First-principles data

CH$_{2}$ adsorbed on α-quartz SiO$_{2}$(0001) with 9.7 × 10¹⁴ geminal silanols per cm², molecularly adsorbed at 0.70 per nm² by RPBE-D3//r2SCAN+rVV10 (remark: the same calculation in r2SCAN+rVV10 missed its lab check; at best metastable, as a reacted form is lower in r2SCAN+rVV10) -> adsorption energy (negative if bound) -0.87 eV
HCHO on OH/H-terminated Si(100)-(2×1), one of each per dimer, with the OH groups all on one side of the dimer row, molecularly adsorbed at 0.85 per nm² by ωB97M-V//r2SCAN+rVV10 (remark: not checked against measurements; at best metastable, as a reacted form is lower in r2SCAN+rVV10) -> adsorption energy (negative if bound) -0.48 eV
CF$_{3}$ adsorbed on the fluorinated α-Al$_{2}$O$_{3}$(0001) surface with a bridging F density of 15.3 nm⁻², molecularly adsorbed at 0.73 per nm² by rev-vdW-DF2//r2SCAN+rVV10 (remark: not checked against measurements) -> adsorption energy (negative if bound) -0.14 eV
Br adatom on amorphous HfO$_{2}$ with 6.7 OH/nm², coverage of 0.84 × 10¹⁴ cm⁻² by RPBE-D3//r2SCAN+rVV10 (remark: not checked against measurements; the gap nearly closes, so it's sensitive to the cell and method; one small patch, and a learned potential made the glass) -> adsorption energy (negative if bound) -0.90 eV, ΔE$_{ads}$ relative to ½ Br$_{2}$(g) 0.22 eV